SrPdGaGe2 in #119 was studied in r2SCAN, where its bare intraband plasma frequency ħω_p equals 4.24 eV, its lowest of the three principal unscreened plasma energies equals 3.60 eV, its lowest plasmon frequency equals 14.05 eV, its solar absorptivity of the opaque material equals 44 %, its luminous transmittance T_lum for a 10 nm thin film equals 23 % and its hyperbolic bandwidth equals 0.00 eV.